Simulation summary

TiSe (space group Pnma), (001) surface, 6.2 Å film by DFT (LDA) => N(E) within ~0.2 eV of E_F 0.996 states/eV per atom
Mo1 Si1(001) surface (space group P213, #198), 9.8 Å slab by DFT (PBEsol) => N(E) within ~0.2 eV of E_F 0.726 states/eV per atom
Ga1 Ni2 Zn1(110) surface (space group P4/mmm, #123), 6.1 Å slab by DFT (PBEsol) => N(E) within ~0.2 eV of E_F 0.512 states/eV per atom
hexagonal MoP(11-20) surface, 6.4 Å slab by DFT (LDA) => N(E) within ~0.2 eV of E_F 0.739 states/eV per atom
Al2 Co1 Cu1, (110)-oriented film, approx. thickness 10 Å, In instead of the outermost Al by DFT (PBEsol) => N(E) within ~0.2 eV of E_F 0.532 states/eV per atom
Al1 Co1(10-10) surface (space group R-3m, #166), 4.6 Å slab by DFT (PBEsol) => N(E) within ~0.2 eV of E_F 0.752 states/eV per atom, spin polarization near E_F -21.08 %, largest local magnetic moment (spin contribution) 1.336 μ_B
MoPt2-type VNi2(100) surface, 7.5 Å slab by DFT (PBEsol) => N(E) within ~0.2 eV of E_F 1.111 states/eV per atom
Ag1 Co1(11-20) surface (space group P-6m2, #187), 8.0 Å slab by DFT (PBEsol) => N(E) within ~0.2 eV of E_F 1.085 states/eV per atom, spin polarization near E_F -66.79 %, largest local magnetic moment (spin contribution) 1.829 μ_B
N2 Ti1 W2 Zr1(010) surface (space group Amm2, #38), 3.5 Å slab by DFT (r2SCAN) => N(E) within ~0.2 eV of E_F 0.967 states/eV per atom
Fe(001) surface (space group Fm-3m, #225), 3.4 Å slab by DFT (PBE) (remark: doubtful) => N(E) within ~0.2 eV of E_F 2.466 states/eV per atom
Ni1 Si2(111) surface (space group Fm-3m, #225), 12.4 Å slab by vdW-DF2 => N(E) within ~0.2 eV of E_F 0.311 states/eV per atom
Cr2SbTe (space group P-6m2), (11-20) surface, 4.0 Å film by DFT (PBEsol) => N(E) within ~0.2 eV of E_F 0.591 states/eV per atom, spin polarization near E_F 10.85 %, largest local magnetic moment (spin contribution) 3.134 μ_B